First-principles data

* amorphous In-Ga-Zn oxide (In:Ga:Zn = 2:3:1), O atom (bonded to 1 In and 2 Ga at 1.83 to 2.11 Å), defect-free, quenched sample 4: r2SCAN (remark: such values missed their lab check; a learned potential made the glass) ¹⁷O C_Q 6.57 MHz, quadrupole asymmetry parameter η 0.23
* isolated Pt adatom on Ti(0001) under 1.5% biaxial tensile strain: transition-state theory on RPBE with PBEsol's prefactor (remark: not checked against measurements) per-path rate constant for hopping in the lowest-barrier direction at 25 °C 2.2e+08 s⁻¹, per-path rate constant for hopping in the lowest-barrier direction at 100 °C 1.4e+09 s⁻¹, per-path rate constant for hopping in the lowest-barrier direction at 250 °C 1.2e+10 s⁻¹, per-path rate constant for hopping in the lowest-barrier direction at 400 °C 3.8e+10 s⁻¹
* am-In2O3, O atom (bonded to 4 In; 2.46 Å from the defect) at an O vacancy holding two H (charge 0; as two H on metals; the missing O was bonded to 4 In; nearest metals In at 2.1 Å, In at 2.2 Å, In at 2.4 Å, In at 2.9 Å and In at 3.9 Å): r2SCAN (remark: such values missed their lab check; a learned potential made the glass) ¹⁷O C_Q 1.85 MHz, quadrupole asymmetry parameter η 0.61
* a-In-Ga-O (cation ratio In:Ga = 1:2), In atom (with a share of the trapped electrons; neighbours O at 2.11, 2.13, 2.16 and 2.30 Å; nearest metal In at 2.77 Å; 2.87 Å from the defect) at interstitial H (charge -1; as a hydroxyl; nearest metals Ga at 2.4 Å, Ga at 2.4 Å, Ga at 2.5 Å, Ga at 2.7 Å and In at 2.9 Å): r2SCAN (remark: not checked against measurements; a learned potential made the glass; metals trap two of the electrons, and in HSE06 such forms are almost never as stable as charge +1; includes a lasting rearrangement of the glass; without the cell's charged background, about 0.2 eV higher per unit of positive charge; with the core hole its sign may differ) initial-state In 1s core-level binding energy shift relative to the In average in the defect-free film 0.21 eV, initial-state In 1s core-level binding energy shift relative to the same atom in the defect-free structure -0.01 eV